Relaxed structures from a DFT study of these cases:
- MoO2Cl2 adsorbed on a full inhibitor layer of trimethoxy(phenyl)silane (bound by SiPh(OMe)3 + H* → SiC8H11O2* + CH4O; 1.8 per nm²) on amorphous Al2O3 with 7.2 OH per nm²
- the reaction O-[C8H11O2Si]* + MoO2Cl2 → O-MoOCl2(O[C8H11O2Si])* at a full inhibitor layer of trimethoxy(phenyl)silane (bound by SiPh(OMe)3 + H* → SiC8H11O2* + CH4O; 1.8 per nm²) on amorphous Al2O3 with 7.2 OH per nm²
- the reaction O-H* + MoO2Cl2 → O-MoO2Cl* + HCl at a full inhibitor layer of trimethoxy(phenyl)silane (bound by SiPh(OMe)3 + H* → SiC8H11O2* + CH4O; 1.8 per nm²) on amorphous Al2O3 with 7.2 OH per nm²
- MoO2Cl2 adsorbed on a full inhibitor layer of trimethoxy(phenyl)silane (bound by SiPh(OMe)3 + H* → SiC8H11O2* + CH4O; 1.8 per nm²), less one molecule per cell, on amorphous Al2O3 with 7.2 OH per nm²
- the reaction O-H* + MoO2Cl2 → O-MoO2Cl* + HCl at a full inhibitor layer of trimethoxy(phenyl)silane (bound by SiPh(OMe)3 + H* → SiC8H11O2* + CH4O; 1.8 per nm²), less one molecule per cell, on amorphous Al2O3 with 7.2 OH per nm²
- the reaction O-[C8H11O2Si]* + MoO2Cl2 → O-MoO2Cl* + [C8H11O2Si]Cl at a full inhibitor layer of trimethoxy(phenyl)silane (bound by SiPh(OMe)3 + H* → SiC8H11O2* + CH4O; 1.8 per nm²), less one molecule per cell, on amorphous Al2O3 with 7.2 OH per nm²

They can include metastable forms and reference structures, such as a clean host or a free molecule. Learned potentials proposed many of the starting structures, and made any amorphous part.

A slab (Al36C16Cl2H34MoO67Si2), relaxed in r2SCAN+rVV10 with the first 52 atoms held:
158
Lattice="10.3634 0 0 -0.0736 10.699 0 0 0 30" pbc="T T F"
H 0.559 4.656 6
H 9.607 0.713 6.199
H 5.632 10.403 6.731
O 0.467 5.129 6.829
O 9.748 10.666 6.761
H 9.216 6.821 7.071
O 5.081 10.394 7.52
H 5.85 3.325 7.611
H 1.074 0.032 7.696
O 8.667 6.339 7.703
O 9.895 2.857 7.856
O 7.309 9.059 7.923
O 7.394 1.112 8.008
O 5.21 2.731 8.013
O 2.407 3.369 8.13
Al 9.449 4.684 8.081
Al 1.776 5.05 8.104
O 2.843 6.349 8.106
Al 8.641 10.293 8.097
O 1.708 0.529 8.281
Al 1.059 2.227 8.485
Al 5.694 1.061 8.626
O 7.882 4.029 8.639
O 9.609 8.793 8.656
Al 8.473 2.212 8.85
Al 5.698 9.097 8.78
Al 8.071 7.672 8.858
O 3.776 9.044 9.201
Al 3.864 3.176 9.336
O 0.419 4.942 9.326
O 9.387 0.712 9.424
Al 3.141 7.388 9.432
O 4.031 1.361 9.509
O 6.329 7.542 9.528
Al 2.936 10.63 9.5
O 5.972 10.427 9.972
Al 6.879 4.149 10.114
O 0.801 2.328 10.245
O 5.134 4.168 10.174
Al 10.305 8.272 10.16
O 1.593 7.613 10.329
O 9.011 7.104 10.36
O 7.605 2.534 10.503
O 2.728 4.054 10.619
Al 0.226 0.58 10.739
O 4.096 6.629 10.674
Al 0.954 4.024 10.781
O 1.936 10.629 10.955
O 7.274 5.504 11.122
Al 5.875 6.843 11.183
O 9.971 9.604 11.252
Al 4.009 4.947 11.604
Al 5.885 10.124 11.638
Al 8.889 5.916 11.708
O 10.076 4.551 11.968
Al 8.007 1.819 12.095
Al 1.998 7.269 12.072
O 9.731 1.31 12.217
O 6.374 8.457 12.185
O 4.381 10.557 12.481
O 6.883 0.549 12.577
O 2.474 5.646 12.573
O 5.243 5.963 12.605
O 0.308 7.462 12.704
Al 2.548 10.412 12.689
O 4.493 3.603 12.813
Al 10.102 9.16 12.901
O 2.759 8.538 13.03
O 7.602 3.11 13.189
O 2.287 1.455 13.297
O 8.65 5.939 13.515
O 0.896 10.242 13.548
Al 0.36 1.23 13.744
Al 3.497 2.558 13.794
Al 6.011 3.339 13.823
Al 9.717 4.359 13.861
Al 7.089 8.537 13.859
Al 5.331 0.231 14.03
O 8.838 8.647 13.972
Al 2.275 5.409 14.32
Al 5.176 6.151 14.305
O 0.207 2.885 14.419
O 5.039 1.905 14.499
Al 9.985 7.069 14.461
O 0.574 5.537 14.571
O 2.587 3.723 14.811
O 3.535 6.583 14.816
O 6.53 7.156 14.751
O 6.582 9.996 14.777
H 1.63 3.354 14.872
O 6.048 4.73 14.933
Al 2.898 8.342 14.863
O 3.812 9.987 14.878
O 9.411 0.834 14.987
Al 7.664 5.66 15.114
O 1.084 8.049 15.244
O 8.644 4.179 15.368
Al 7.986 10.668 15.702
Al 9.196 2.525 15.812
H 3.716 10.352 15.804
O 8.882 6.803 15.93
H 1.642 0.201 16.036
H 0.976 8.064 16.204
O 7.573 1.609 16.309
H 8.576 7.654 16.32
H 1.951 1.838 16.721
O 3.227 8.336 16.706
O 8.358 9.387 16.825
C 2.003 0.766 16.901
H 6.954 1.89 16.994
O 3.367 0.392 17.148
H 4.513 2.646 17.289
O 10.044 2.573 17.312
O 5.611 6.979 17.415
H 9.98 5.353 17.715
H 7.889 9.37 17.664
H 1.385 0.529 17.763
H 5.79 4.661 17.873
Cl 2.779 5.802 17.945
Mo 4.215 7.675 18.035
C 5.098 2.66 18.203
H 9.7 0.024 18.412
C 5.809 3.806 18.538
O 4.793 9.425 18.524
Si 4.005 0.122 18.641
H 8.659 5.912 18.749
Si -0.02 2.878 18.849
C 9.658 5.463 18.753
O 1.612 3.054 18.979
C 5.1 1.539 19.05
H -0.014 6.136 19.268
O 9.596 4.215 19.43
C 9.576 0.215 19.472
O 2.666 10.585 19.619
C 6.504 3.864 19.74
H 8.98 8.87 19.893
C 9.785 1.505 19.974
H 7.043 4.761 20.016
H 3.264 3.576 20.066
C 5.837 1.604 20.241
C 2.188 3.474 20.209
Cl 4.174 7.253 20.343
C 9.129 9.864 20.304
H 1.789 4.443 20.524
C 6.517 2.763 20.589
H 5.88 0.745 20.904
H 2 2.739 21
C 2.608 10.594 21.041
H 1.638 0.02 21.328
C 9.616 1.703 21.35
H 3.267 0.725 21.448
H 2.987 9.65 21.439
H 7.071 2.804 21.518
C 8.958 10.085 21.666
H 9.763 2.694 21.768
C 9.242 0.658 22.188
H 8.667 9.269 22.318
H 9.114 0.835 23.251

A slab (Al36C8Cl2H24MoO65Si), relaxed in r2SCAN+rVV10 with the first 52 atoms held:
137
Lattice="10.3634 0 0 -0.0736 10.699 0 0 0 27.5" pbc="T T F"
H 0.559 4.656 6
H 9.607 0.713 6.199
H 5.632 10.403 6.731
O 0.467 5.129 6.829
O 9.748 10.666 6.761
H 9.216 6.821 7.071
O 5.081 10.394 7.52
H 5.85 3.325 7.611
H 1.074 0.032 7.696
O 8.667 6.339 7.703
O 9.895 2.857 7.856
O 7.309 9.059 7.923
O 7.394 1.112 8.008
O 5.21 2.731 8.013
O 2.407 3.369 8.13
Al 9.449 4.684 8.081
Al 1.776 5.05 8.104
O 2.843 6.349 8.106
Al 8.641 10.293 8.097
O 1.708 0.529 8.281
Al 1.059 2.227 8.485
Al 5.694 1.061 8.626
O 7.882 4.029 8.639
O 9.609 8.793 8.656
Al 8.473 2.212 8.85
Al 5.698 9.097 8.78
Al 8.071 7.672 8.858
O 3.776 9.044 9.201
Al 3.864 3.176 9.336
O 0.419 4.942 9.326
O 9.387 0.712 9.424
Al 3.141 7.388 9.432
O 4.031 1.361 9.509
O 6.329 7.542 9.528
Al 2.936 10.63 9.5
O 5.972 10.427 9.972
Al 6.879 4.149 10.114
O 0.801 2.328 10.245
O 5.134 4.168 10.174
Al 10.305 8.272 10.16
O 1.593 7.613 10.329
O 9.011 7.104 10.36
O 7.605 2.534 10.503
O 2.728 4.054 10.619
Al 0.226 0.58 10.739
O 4.096 6.629 10.674
Al 0.954 4.024 10.781
O 1.936 10.629 10.955
O 7.274 5.504 11.122
Al 5.875 6.843 11.183
O 9.971 9.604 11.252
Al 4.009 4.947 11.604
Al 5.879 10.11 11.638
Al 8.89 5.934 11.702
O 10.049 4.541 11.937
Al 8.009 1.804 12.088
Al 1.995 7.27 12.08
O 9.73 1.304 12.214
O 6.365 8.448 12.2
O 4.386 10.544 12.497
O 6.876 0.539 12.587
O 2.493 5.654 12.58
O 5.238 5.972 12.622
O 0.276 7.43 12.644
Al 2.553 10.391 12.685
O 4.503 3.588 12.796
Al 10.104 9.132 12.896
O 2.743 8.532 13.068
O 7.621 3.088 13.201
O 2.303 1.432 13.317
O 8.602 5.927 13.501
O 0.896 10.227 13.528
Al 0.391 1.212 13.725
Al 3.517 2.543 13.795
Al 6.015 3.342 13.804
Al 9.693 4.342 13.797
Al 7.077 8.505 13.881
O 8.823 8.601 13.938
Al 5.39 0.228 14.03
Al 2.251 5.418 14.327
Al 5.142 6.157 14.327
O 0.19 2.873 14.374
Al 9.943 7.031 14.422
O 5.073 1.903 14.491
O 0.541 5.511 14.464
O 2.59 3.723 14.776
O 6.5 7.149 14.818
O 6.642 9.984 14.809
H 1.646 3.355 14.858
O 6.036 4.721 14.926
O 3.505 6.578 14.886
Al 2.832 8.348 14.942
O 3.918 9.967 14.903
O 9.467 0.814 14.993
Al 7.644 5.632 15.125
O 0.979 8.007 15.158
O 8.659 4.165 15.332
Al 9.179 2.506 15.692
Al 8.06 10.617 15.715
H 3.913 10.191 15.848
O 8.885 6.736 15.933
H 0.869 8.115 16.114
O 7.653 1.577 16.317
H 8.607 7.569 16.375
O 2.892 8.526 16.705
O 8.527 9.387 16.839
H 6.953 1.876 16.909
O 1.164 5.004 17.099
H 1.972 1.365 17.173
O 10.092 2.729 17.245
H 9.415 9.444 17.215
H 3.09 3.549 17.317
C 2.969 1.425 17.605
C 3.594 2.663 17.682
H 9.982 2.046 17.914
C 3.577 0.264 18.107
Si 2.616 9.324 18.054
O 0.985 9.657 18.094
C 4.857 2.762 18.254
H 5.342 3.728 18.336
Cl 7.95 4.461 18.344
Mo -0.024 4.644 18.255
H 3.07 6.6 18.483
C 4.856 0.385 18.67
C 5.491 1.622 18.743
H 5.269 10.207 19.083
H 6.464 1.709 19.216
Cl 10.106 6.747 19.151
H 9.707 10.226 19.195
C 0.431 10.209 19.293
C 3.292 7.087 19.437
O 3.096 8.497 19.364
H 0.876 0.529 19.458
O 0.72 3.817 19.512
H 4.332 6.891 19.706
H 2.639 6.672 20.206
H 0.691 9.6 20.161

A slab (Al36C8Cl2H24MoO65Si), relaxed in r2SCAN+rVV10 with the first 52 atoms held:
137
Lattice="10.3634 0 0 -0.0736 10.699 0 0 0 27.5" pbc="T T F"
H 0.559 4.656 6
H 9.607 0.713 6.199
H 5.632 10.403 6.731
O 0.467 5.129 6.829
O 9.748 10.666 6.761
H 9.216 6.821 7.071
O 5.081 10.394 7.52
H 5.85 3.325 7.611
H 1.074 0.032 7.696
O 8.667 6.339 7.703
O 9.895 2.857 7.856
O 7.309 9.059 7.923
O 7.394 1.112 8.008
O 5.21 2.731 8.013
O 2.407 3.369 8.13
Al 9.449 4.684 8.081
Al 1.776 5.05 8.104
O 2.843 6.349 8.106
Al 8.641 10.293 8.097
O 1.708 0.529 8.281
Al 1.059 2.227 8.485
Al 5.694 1.061 8.626
O 7.882 4.029 8.639
O 9.609 8.793 8.656
Al 8.473 2.212 8.85
Al 5.698 9.097 8.78
Al 8.071 7.672 8.858
O 3.776 9.044 9.201
Al 3.864 3.176 9.336
O 0.419 4.942 9.326
O 9.387 0.712 9.424
Al 3.141 7.388 9.432
O 4.031 1.361 9.509
O 6.329 7.542 9.528
Al 2.936 10.63 9.5
O 5.972 10.427 9.972
Al 6.879 4.149 10.114
O 0.801 2.328 10.245
O 5.134 4.168 10.174
Al 10.305 8.272 10.16
O 1.593 7.613 10.329
O 9.011 7.104 10.36
O 7.605 2.534 10.503
O 2.728 4.054 10.619
Al 0.226 0.58 10.739
O 4.096 6.629 10.674
Al 0.954 4.024 10.781
O 1.936 10.629 10.955
O 7.274 5.504 11.122
Al 5.875 6.843 11.183
O 9.971 9.604 11.252
Al 4.009 4.947 11.604
Al 5.887 10.111 11.639
Al 8.888 5.941 11.699
O 10.033 4.533 11.93
Al 8.016 1.805 12.084
Al 1.991 7.26 12.082
O 9.744 1.315 12.227
O 6.372 8.446 12.201
O 4.393 10.53 12.499
O 6.888 0.543 12.581
O 2.487 5.65 12.577
O 5.237 5.971 12.623
O 0.261 7.415 12.635
Al 2.559 10.384 12.686
O 4.521 3.561 12.766
Al 10.098 9.115 12.891
O 2.73 8.531 13.065
O 7.649 3.095 13.204
O 2.314 1.409 13.337
O 8.587 5.922 13.501
O 0.883 10.209 13.536
Al 0.418 1.191 13.721
Al 3.499 2.579 13.828
Al 6.015 3.332 13.782
Al 9.656 4.349 13.769
Al 7.07 8.498 13.885
O 8.818 8.598 13.942
Al 5.38 0.229 14.033
Al 2.252 5.367 14.333
Al 5.128 6.143 14.33
O 0.283 2.9 14.351
O 0.525 5.493 14.449
Al 9.945 7.017 14.423
O 5.081 1.902 14.49
H 1.247 3.26 14.646
O 2.59 3.727 14.76
O 6.49 7.143 14.824
O 6.652 9.992 14.805
O 6.045 4.71 14.914
O 3.494 6.578 14.882
Al 2.828 8.328 14.939
O 3.933 9.94 14.905
O 9.467 0.893 15.001
Al 7.633 5.627 15.123
O 0.972 7.994 15.154
O 8.669 4.144 15.319
Al 8.075 10.618 15.701
Al 9.125 2.514 15.789
O 8.883 6.719 15.934
H 3.927 10.157 15.851
H 0.868 8.095 16.111
O 7.645 1.549 16.375
H 8.61 7.557 16.37
O 2.866 8.534 16.706
O 8.574 9.387 16.804
H 2.001 1.338 17.024
H 6.929 1.812 16.968
H 3.082 3.538 17.166
O 1.106 5.173 17.156
H 9.456 9.449 17.193
O 10.1 2.818 17.26
C 2.963 1.427 17.525
C 3.57 2.674 17.599
H 10.341 2.111 17.865
Si 2.594 9.343 18.047
C 3.552 0.286 18.094
O 0.961 9.683 18.083
C 4.801 2.801 18.233
H 5.273 3.772 18.309
Cl 7.894 4.525 18.272
Mo 10.283 4.752 18.285
H 3.036 6.625 18.512
C 4.799 0.436 18.715
C 5.421 1.681 18.782
H 5.197 10.274 19.178
H 9.696 10.343 19.15
H 6.371 1.789 19.296
Cl 9.985 6.814 19.25
C 0.414 10.259 19.274
O 3.067 8.532 19.37
H 0.915 0.553 19.46
O 0.675 3.9 19.52
C 3.226 7.119 19.469
H 4.248 6.904 19.785
H 0.618 9.628 20.142
H 2.531 6.729 20.214

A slab (Al36C8H24O63Si), relaxed in r2SCAN+rVV10 with the first 52 atoms held:
132
Lattice="10.3634 0 0 -0.0736 10.699 0 0 0 27.5" pbc="T T F"
H 0.559 4.656 6
H 9.607 0.713 6.199
H 5.632 10.403 6.731
O 0.467 5.129 6.829
O 9.748 10.666 6.761
H 9.216 6.821 7.071
O 5.081 10.394 7.52
H 5.85 3.325 7.611
H 1.074 0.032 7.696
O 8.667 6.339 7.703
O 9.895 2.857 7.856
O 7.309 9.059 7.923
O 7.394 1.112 8.008
O 5.21 2.731 8.013
O 2.407 3.369 8.13
Al 9.449 4.684 8.081
Al 1.776 5.05 8.104
O 2.843 6.349 8.106
Al 8.641 10.293 8.097
O 1.708 0.529 8.281
Al 1.059 2.227 8.485
Al 5.694 1.061 8.626
O 7.882 4.029 8.639
O 9.609 8.793 8.656
Al 8.473 2.212 8.85
Al 5.698 9.097 8.78
Al 8.071 7.672 8.858
O 3.776 9.044 9.201
Al 3.864 3.176 9.336
O 0.419 4.942 9.326
O 9.387 0.712 9.424
Al 3.141 7.388 9.432
O 4.031 1.361 9.509
O 6.329 7.542 9.528
Al 2.936 10.63 9.5
O 5.972 10.427 9.972
Al 6.879 4.149 10.114
O 0.801 2.328 10.245
O 5.134 4.168 10.174
Al 10.305 8.272 10.16
O 1.593 7.613 10.329
O 9.011 7.104 10.36
O 7.605 2.534 10.503
O 2.728 4.054 10.619
Al 0.226 0.58 10.739
O 4.096 6.629 10.674
Al 0.954 4.024 10.781
O 1.936 10.629 10.955
O 7.274 5.504 11.122
Al 5.875 6.843 11.183
O 9.971 9.604 11.252
Al 4.009 4.947 11.604
Al 5.877 10.116 11.638
Al 8.894 5.93 11.705
O 10.068 4.554 11.957
Al 8.003 1.817 12.093
Al 1.992 7.277 12.079
O 9.723 1.311 12.206
O 6.363 8.451 12.193
O 4.38 10.543 12.493
O 6.865 0.553 12.586
O 2.477 5.652 12.565
O 5.235 5.973 12.62
O 0.282 7.429 12.665
Al 2.548 10.399 12.688
O 4.487 3.603 12.815
Al 10.104 9.134 12.899
O 2.743 8.532 13.073
O 7.6 3.116 13.18
O 2.301 1.44 13.31
O 8.622 5.926 13.512
O 0.89 10.24 13.52
Al 0.374 1.224 13.72
Al 3.503 2.551 13.808
Al 6.009 3.343 13.815
Al 9.7 4.352 13.833
Al 7.07 8.513 13.873
O 8.816 8.604 13.934
Al 5.375 0.238 14.022
Al 2.254 5.404 14.297
Al 5.137 6.157 14.323
O 0.217 2.893 14.356
O 5.057 1.908 14.496
Al 9.947 7.052 14.455
O 0.555 5.53 14.555
H 1.595 3.344 14.813
O 2.564 3.72 14.797
O 6.494 7.152 14.803
O 6.619 9.986 14.794
O 6.03 4.727 14.938
O 3.493 6.566 14.877
Al 2.831 8.344 14.944
O 3.892 9.981 14.898
O 9.445 0.835 14.964
Al 7.649 5.635 15.101
O 0.967 8.07 15.175
O 8.646 4.16 15.358
Al 8.034 10.655 15.685
Al 9.228 2.51 15.775
H 3.905 10.196 15.844
O 8.85 6.764 15.942
H 0.785 8.371 16.078
O 7.601 1.6 16.26
H 8.551 7.616 16.33
O 2.97 8.482 16.711
O 8.466 9.401 16.804
H 6.908 1.847 16.879
O 10.17 2.478 17.235
H 9.33 9.497 17.22
H 2.026 1.405 17.266
H 3.299 3.5 17.343
C 3.038 1.394 17.668
C 3.746 2.59 17.727
H 0.005 3.314 17.656
Si 2.61 9.28 18.038
O 0.975 9.551 17.983
C 3.595 0.202 18.158
C 5.021 2.621 18.284
H 5.563 3.559 18.345
C 4.888 0.25 18.701
H 0.09 0.553 18.677
H 3.102 6.484 18.71
C 5.592 1.448 18.773
H 5.264 10.043 19.091
C 0.349 10.283 19.053
H 6.579 1.468 19.223
O 3.015 8.451 19.384
H 9.858 9.709 19.417
H 1.599 6.931 19.549
C 2.684 7.076 19.53
H 1.042 10.434 19.885
H 3.101 6.725 20.473

A slab (Al36C8Cl2H24MoO65Si), relaxed in r2SCAN+rVV10 with the first 52 atoms held:
137
Lattice="10.3634 0 0 -0.0736 10.699 0 0 0 27.5" pbc="T T F"
H 0.559 4.656 6
H 9.607 0.713 6.199
H 5.632 10.403 6.731
O 0.467 5.129 6.829
O 9.748 10.666 6.761
H 9.216 6.821 7.071
O 5.081 10.394 7.52
H 5.85 3.325 7.611
H 1.074 0.032 7.696
O 8.667 6.339 7.703
O 9.895 2.857 7.856
O 7.309 9.059 7.923
O 7.394 1.112 8.008
O 5.21 2.731 8.013
O 2.407 3.369 8.13
Al 9.449 4.684 8.081
Al 1.776 5.05 8.104
O 2.843 6.349 8.106
Al 8.641 10.293 8.097
O 1.708 0.529 8.281
Al 1.059 2.227 8.485
Al 5.694 1.061 8.626
O 7.882 4.029 8.639
O 9.609 8.793 8.656
Al 8.473 2.212 8.85
Al 5.698 9.097 8.78
Al 8.071 7.672 8.858
O 3.776 9.044 9.201
Al 3.864 3.176 9.336
O 0.419 4.942 9.326
O 9.387 0.712 9.424
Al 3.141 7.388 9.432
O 4.031 1.361 9.509
O 6.329 7.542 9.528
Al 2.936 10.63 9.5
O 5.972 10.427 9.972
Al 6.879 4.149 10.114
O 0.801 2.328 10.245
O 5.134 4.168 10.174
Al 10.305 8.272 10.16
O 1.593 7.613 10.329
O 9.011 7.104 10.36
O 7.605 2.534 10.503
O 2.728 4.054 10.619
Al 0.226 0.58 10.739
O 4.096 6.629 10.674
Al 0.954 4.024 10.781
O 1.936 10.629 10.955
O 7.274 5.504 11.122
Al 5.875 6.843 11.183
O 9.971 9.604 11.252
Al 4.009 4.947 11.604
Al 5.878 10.115 11.638
Al 8.894 5.932 11.7
O 10.052 4.541 11.941
Al 8.011 1.808 12.089
Al 1.997 7.266 12.083
O 9.731 1.307 12.209
O 6.363 8.452 12.197
O 4.386 10.547 12.499
O 6.874 0.546 12.586
O 2.491 5.65 12.592
O 5.238 5.972 12.62
O 0.276 7.421 12.645
Al 2.554 10.39 12.683
O 4.508 3.588 12.794
Al 10.108 9.126 12.895
O 2.744 8.532 13.068
O 7.631 3.098 13.204
O 2.304 1.432 13.315
O 8.602 5.915 13.502
O 0.896 10.228 13.522
Al 0.387 1.211 13.717
Al 3.522 2.541 13.789
Al 6.02 3.345 13.805
Al 9.679 4.338 13.806
Al 7.076 8.512 13.876
O 8.822 8.595 13.927
Al 5.395 0.229 14.031
Al 2.245 5.415 14.343
Al 5.136 6.162 14.323
O 0.187 2.875 14.366
Al 9.943 7.032 14.429
O 5.078 1.905 14.486
O 0.532 5.505 14.489
H 1.637 3.344 14.829
O 2.586 3.712 14.777
O 6.494 7.155 14.807
O 6.651 9.99 14.81
O 6.034 4.727 14.926
O 3.502 6.579 14.89
Al 2.834 8.348 14.947
O 3.936 9.955 14.905
O 9.459 0.813 14.97
Al 7.643 5.643 15.106
O 0.978 8.016 15.151
O 8.64 4.162 15.369
Al 9.191 2.493 15.698
Al 8.07 10.618 15.719
O 8.865 6.755 15.92
H 3.951 10.158 15.855
H 0.855 8.174 16.098
O 7.663 1.574 16.324
H 8.595 7.6 16.346
O 2.889 8.537 16.709
O 8.543 9.373 16.824
H 6.959 1.832 16.932
H 2.269 1.433 17.077
O 10.142 2.666 17.216
H 3.61 3.501 17.209
O 1.388 5.058 17.156
H 9.412 9.475 17.235
C 3.243 1.412 17.565
C 3.99 2.583 17.642
C 3.7 0.215 18.138
Mo 0.36 4.113 18.125
Si 2.625 9.34 18.059
O 1.003 9.699 18.073
C 5.216 2.578 18.301
H 5.784 3.498 18.395
H 2.93 6.529 18.706
C 4.945 0.23 18.781
C 5.694 1.399 18.868
Cl 8.984 5.324 18.94
H 0.806 0.767 19.151
H 9.753 10.301 19.204
C 0.475 10.406 19.209
H 5.238 10.023 19.251
H 6.637 1.397 19.405
O 1.279 3.561 19.444
O 3.051 8.497 19.382
C 2.689 7.134 19.584
H 1.617 7.044 19.791
H 0.87 9.997 20.142
H 3.242 6.761 20.445
H 2.316 2.613 20.611
Cl 2.961 1.868 21.456

A slab (Al36C8ClH23MoO65Si), relaxed in r2SCAN+rVV10 with the first 52 atoms held:
135
Lattice="10.3634 0 0 -0.0736 10.699 0 0 0 27.5" pbc="T T F"
H 0.559 4.656 6
H 9.607 0.713 6.199
H 5.632 10.403 6.731
O 0.467 5.129 6.829
O 9.748 10.666 6.761
H 9.216 6.821 7.071
O 5.081 10.394 7.52
H 5.85 3.325 7.611
H 1.074 0.032 7.696
O 8.667 6.339 7.703
O 9.895 2.857 7.856
O 7.309 9.059 7.923
O 7.394 1.112 8.008
O 5.21 2.731 8.013
O 2.407 3.369 8.13
Al 9.449 4.684 8.081
Al 1.776 5.05 8.104
O 2.843 6.349 8.106
Al 8.641 10.293 8.097
O 1.708 0.529 8.281
Al 1.059 2.227 8.485
Al 5.694 1.061 8.626
O 7.882 4.029 8.639
O 9.609 8.793 8.656
Al 8.473 2.212 8.85
Al 5.698 9.097 8.78
Al 8.071 7.672 8.858
O 3.776 9.044 9.201
Al 3.864 3.176 9.336
O 0.419 4.942 9.326
O 9.387 0.712 9.424
Al 3.141 7.388 9.432
O 4.031 1.361 9.509
O 6.329 7.542 9.528
Al 2.936 10.63 9.5
O 5.972 10.427 9.972
Al 6.879 4.149 10.114
O 0.801 2.328 10.245
O 5.134 4.168 10.174
Al 10.305 8.272 10.16
O 1.593 7.613 10.329
O 9.011 7.104 10.36
O 7.605 2.534 10.503
O 2.728 4.054 10.619
Al 0.226 0.58 10.739
O 4.096 6.629 10.674
Al 0.954 4.024 10.781
O 1.936 10.629 10.955
O 7.274 5.504 11.122
Al 5.875 6.843 11.183
O 9.971 9.604 11.252
Al 4.009 4.947 11.604
Al 5.878 10.114 11.637
Al 8.894 5.931 11.7
O 10.052 4.541 11.941
Al 8.011 1.808 12.089
Al 1.998 7.265 12.084
O 9.731 1.306 12.209
O 6.363 8.452 12.198
O 4.386 10.548 12.497
O 6.873 0.547 12.586
O 2.495 5.651 12.598
O 5.238 5.972 12.621
O 0.277 7.421 12.644
Al 2.554 10.39 12.681
O 4.512 3.587 12.789
Al 10.11 9.126 12.895
O 2.744 8.533 13.068
O 7.632 3.1 13.2
O 2.306 1.431 13.315
O 8.602 5.915 13.5
O 0.898 10.227 13.522
Al 0.389 1.211 13.718
Al 3.524 2.541 13.783
Al 6.022 3.347 13.802
Al 9.679 4.336 13.806
Al 7.078 8.512 13.876
O 8.823 8.595 13.926
Al 5.401 0.231 14.026
Al 5.135 6.164 14.324
O 0.19 2.875 14.365
Al 2.245 5.417 14.352
Al 9.942 7.029 14.426
O 5.081 1.906 14.484
O 0.531 5.503 14.49
H 1.643 3.344 14.827
O 2.592 3.711 14.772
O 6.494 7.156 14.808
O 6.654 9.991 14.808
O 6.032 4.728 14.926
O 3.503 6.586 14.896
Al 2.833 8.353 14.946
O 3.947 9.95 14.904
O 9.464 0.813 14.972
Al 7.644 5.641 15.104
O 0.978 8.013 15.148
O 8.639 4.16 15.365
Al 9.201 2.496 15.707
Al 8.073 10.619 15.717
O 8.865 6.755 15.918
H 3.967 10.149 15.853
H 0.852 8.172 16.094
O 7.669 1.573 16.327
H 8.593 7.599 16.344
O 2.872 8.564 16.712
O 8.539 9.373 16.824
H 6.958 1.839 16.922
H 2.292 1.484 17.045
O 1.462 5.027 17.144
O 10.151 2.662 17.218
H 3.662 3.53 17.176
H 9.412 9.468 17.228
C 3.26 1.451 17.543
C 4.025 2.61 17.619
Si 2.591 9.393 18.043
O 0.978 9.793 18.017
C 3.69 0.252 18.133
Mo 0.417 4.1 18.122
C 5.242 2.592 18.291
H 5.826 3.502 18.38
H 2.887 6.59 18.715
C 4.928 0.252 18.79
H 9.827 0.03 18.931
C 5.696 1.409 18.874
Cl 9.071 5.354 18.961
C 0.442 10.524 19.132
H 1.036 0.778 19.261
H 5.205 10.041 19.264
H 6.638 1.395 19.411
O 1.329 3.529 19.423
O 2.964 8.561 19.39
C 2.595 7.197 19.576
H 1.514 7.103 19.723
H 0.525 9.939 20.051
H 3.101 6.829 20.468
